DFT results

AuAlSi₂ in R3̄m by r2SCAN => enthalpy of formation -0.10 eV per atom
PtAs₂O₆(112̄0) surface in P3̄1m by r2SCAN => surface energy γ 0.76 J/m²
filled skutterudite CaFe₄As₁₂ by r2SCAN => maximum on-site magnetic moment 0.89 Bohr magnetons, magnetization 0.00 T, absolute value of the spin polarization at EF 0.00 %, E(lowest non-FM order) − E(FM) -5 meV per magnetic atom
Y₂PtP₂S in Pm by r2SCAN+rVV10 => enthalpy of formation -1.63 eV per atom
MgHfCu₄ in F4̄3m by r2SCAN => bulk elastic modulus 133 GPa
Na5Nd3Bi2O10 in P-1 by r2SCAN+rVV10, at 300 K with vibrations => V(300 K) from r2SCAN with phonon contributions 15.29 A^3/atom
Ca₃CuNi₂N₃ in Cccm by PBEsol => maximum on-site magnetic moment 0.48 Bohr magnetons, magnetization 0.00 T, absolute value of the spin polarization at EF 0.00 %, E(lowest non-FM order) − E(FM) -15 meV per magnetic atom
Cr₂SiO₄ in P4₂/mcm, bands: r2scan by r2SCAN => bandwidth W of the frontier d states 3.96 eV, largest transfer integral within the frontier d-band manifold 0.807 eV, frontier d-level spread 0.64 eV
Ca₂NiCoN₂ in Pmmm by r2SCAN => maximum on-site magnetic moment 1.38 Bohr magnetons, magnetization 0.00 T, E(lowest non-FM order) − E(FM) -142 meV per magnetic atom
CoIn₂GaO₆ in Amm2 by r2SCAN (remark: the magnetic order is undecided) => total magnetic moment per atom 0.00 μB per atom
LiNbO3-type MgTiO₃ by HSE06 => calculated minimum direct energy gap 5.31 eV; vs measured: MgTiO3 (geikielite, R-3): band gap = 3.7 eV
YNiNbO5 in P-1 by r2SCAN+U => calculated density 5.60 g/cm³, decomposition energy (negative if stable) 84 meV atom⁻¹
B20 CoSi by PBEsol => V/N 10.5 A^3/atom
Pt2CuGa in P4/mmm by r2SCAN => enthalpy of formation -0.52 eV per atom
AgAlO₂(101) surface in I4̄2d by r2SCAN => surface energy γ 1.26 J/m²
YReN3 in Pnma by r2SCAN => total magnetic moment per atom 0.00 μB per atom
Zr4Mn7Be in P-3m1 by r2SCAN => V/N 16.2 A^3/atom
Ti₅As₂ in P2₁/m by r2SCAN+rVV10 => calculated density 5.75 g/cm³, decomposition energy (negative if stable) 5 meV atom⁻¹, E_coh 5.23 eV per atom, DOS at EF 0.67 per eV per atom
Ge₂SeS in Pmc2₁ by rev-vdW-DF2 => V/N 22.2 A^3/atom
AgI in F-43m by DD-RSH-CAM with spin-orbit coupling => calculated band-gap energy 3.28 eV; vs measured: band gap = 2.8 eV (zincblende)
orthorhombic Ba₂SiO₄ by HSE06 => calculated band-gap energy 6.42 eV
NiAs-type VTe by HSE06+D3 => calculated band-gap energy 0.94 eV
SiTe₂Se₂ in P3₁ by r2SCAN+rVV10 => calculated density 4.26 g/cm³, decomposition energy (negative if stable) 71 meV atom⁻¹, E_coh 3.28 eV per atom
SiO2(NO2)(NO3) in R-3m by r2SCAN+rVV10 => calculated density 2.29 g/cm³, decomposition energy (negative if stable) 40 meV atom⁻¹, E_coh 4.46 eV per atom
LiCu₃Mn₅O₁₂ in I2₁2₁2₁ by r2SCAN+U => maximum on-site magnetic moment 3.42 Bohr magnetons, magnetization 0.82 T, E(lowest non-FM order) − E(FM) -16 meV per magnetic atom
MgCu2-type ScFe₂(311) surface by r2SCAN => surface energy γ 1.97 J/m²
V₃Sb₄ in Fmmm by r2SCAN+rVV10 => enthalpy of formation -0.15 eV per atom
LaBi₂ScO₆ in P2₁ by r2SCAN+rVV10 => V/N 14.6 A^3/atom
Cs₈MoAs₁₄S₄(112) surface in C2 by r2SCAN+rVV10 => surface energy γ 0.22 J/m²
Ga₃Nb₃Sb₅O₁₇ in P1̄, NM calculation by r2SCAN+rVV10 => enthalpy of formation -2.06 eV per atom
μ-Nb₆Co₇ in R3̄m by r2SCAN => V/N 13.9 A^3/atom
WMo₂MnC₂ in Pc by r2SCAN => total magnetic moment per atom 0.00 μB per atom